DFT results

Task: estimate the B3LYP-D4/C-PCM result for the H3PO4-assisted Si-N hydrolysis step in aqueous etching of SiCN (modeled by the Si(CH2SiH3)(OH)2-NHSiH3 cluster) (3 additional explicit water molecules, 1 M etchant, associative mechanism) (remark: this method missed its lab check; ωB97M-V's Si-N barriers are far below those from measured etch rates).
Answer: Gibbs energy rise at 25 °C (between the two points that set ωB97M-V's barrier) 42.9 kJ/mol

Q: What does detailed balance with unit sticking on r2SCAN+rVV10//rev-vdW-DF2 give for surface-bound (CH3)3CNH2 on (10-11)-oriented hexagonal MoSi2 with silicon termination (remark: the same calculation in rev-vdW-DF2 missed its lab check on binding energies)?
A: The log10 of the desorption rate constant in s⁻¹ (200 °C) is 4.0, the log10 of the desorption rate constant in s⁻¹ (300 °C) is 6.3 and the log10 of the desorption rate constant in s⁻¹ (400 °C) is 7.9.

Task: estimate the r²SCAN result for an O atom (bonded to 1 In, 2 Ga and 1 Zn; 2.44 Å from the defect) at interstitial H (charge -1; as H on metal; nearest metals Ga at 1.7 Å, Zn at 1.9 Å, Ga at 2.4 Å, Ga at 2.6 Å and Ga at 3.2 Å) in InGaZnO4 (amorphous, quench rate = 3 K/ps) (remark: not checked against measurements; a learned potential made the glass; usually not the lowest form at this charge; without the cell's charged background, about 0.2 eV higher per unit of positive charge; with the core hole its sign may differ).
Answer: initial-state O 1s binding-energy shift (relative to its element's mean in the defect-free film) 0.71 eV and initial-state O 1s binding-energy shift (relative to the same atom without the defect) -0.15 eV

Q: What does ωB97M-V//ωB97X-D3(BJ) give for gaseous MoMe3 (name: trimethylmolybdenum) (remark: not checked against measurements)?
A: The vertical ionization energy is 7.64 eV and the adiabatic ionization energy is 7.43 eV.

Task: estimate the r2SCAN-D4//ωB97X-D3(BJ) result for the gas-phase electron-impact dissociative ionization In(O2CH) + e⁻ → In⁺ + O2CH + 2e⁻ (remark: not checked against measurements).
Answer: thermochemical threshold energy at 0 K 10.16 eV

Task: estimate the ωB97M-V//ωB97X-D3(BJ) result for gaseous BiBr⁻ (doublet, anion of: bismuth monobromide).
Answer: electronic energy of the quartet relative to the doublet 0.25 eV

Task: estimate the ωB97M-V/SMD//B3LYP-D4 result for the aqueous cleavage of the Si-N bond of Si(OH)3-NHSiH3 (a cluster model of silicon nitride) by NH2OH (by its O) (3 additional explicit water molecules, 1 M etchant, associative mechanism) (remark: this method missed its lab check).
Answer: electronic energy of the reactant complex relative to the separated reactants -51.0 kJ/mol, electronic energy of the first transition state relative to the separated reactants (Si-O forms) 8.7 kJ/mol, electronic energy of the first intermediate relative to the separated reactants (adduct) -18.9 kJ/mol, electronic energy of the second transition state relative to the separated reactants (H transfer) -7.3 kJ/mol, electronic energy of the second intermediate relative to the separated reactants (adduct) -40.4 kJ/mol and electronic energy of the third transition state relative to the separated reactants (Si-N breaks) -31.0 kJ/mol

Task: estimate the GGA-PBEsol result for P incorporated on the N sublattice next to a missing N atom (P_{N}–v_{N}) in BN [F-43m] (lowest-energy structure on the migration pathway) (remark: not checked against measurements).
Answer: relaxation volume (charge +1, Fermi level at the valence band top) 8.9 Å³ and relaxation volume (charge +1, Fermi level at the conduction band bottom) 9.3 Å³